{"compound": "isolated Ge⁰–Nb⁰ atom pair", "system": "lowest electronic state found, relative to the separate atoms", "method": "scalar-relativistic MP2", "remark": "not checked against measurements", "interaction energy (1.5 Å apart) [eV]": 15.08, "interaction energy (1.6 Å apart) [eV]": 8.792, "interaction energy (1.8 Å apart) [eV]": 1.550, "interaction energy (2 Å apart) [eV]": -1.820, "interaction energy (2.2 Å apart) [eV]": -2.149}
{"compound": "the aqueous conversion of [GaF4(H2O)2]⁻ (octahedral, singlet) to [GaF4(H2O)]⁻ (trigonal bipyramidal, singlet)", "system": "balanced by liquid water", "method": "r²SCAN-D4/SMD//B3LYP-D4 with no outer waters", "remark": "not checked against measurements", "standard Gibbs energy change at 25 °C [kJ/mol]": -1.6}
{"compound": "aqueous cleavage of the In-O bond of In(OH)2(H2O)-OSn(OH)3 (a cluster model of an oxide of In, Ga, Zn or Sn, such as IGZO or ITO) by HF with H3O⁺", "system": "3 further explicit waters, etchant at 1 mol/L, its parts already together, a path on which the metal first binds the new group", "method": "ωB97M-V/C-PCM//B3LYP-D4", "remark": "this method missed its lab check; the change with temperature is unreliable; the metal has fewer neighbors than in many solids, so may react far more easily than its film; the metal may hold too few waters; ωB97M-V's barriers on metals are below measured ones; forms with a further bridge, which can be much lower, were left out", "log10 of the Eyring rate per bond in s⁻¹ (80 °C, 1 mol/L of preassociated etchant)": 2.2}
{"compound": "reaction CH₂C* → CHC* + H* on NiSi₂(111)", "method": "non-spin-polarized r²SCAN+rVV10//rev-vdW-DF2 in VASP", "remark": "the same calculation in rev-vdW-DF2 missed its lab check; these minima needn't be the lowest", "forward barrier from the local minimum just before the transition state [eV]": 1.039, "reverse barrier from the local minimum just after the transition state [eV]": 0.826}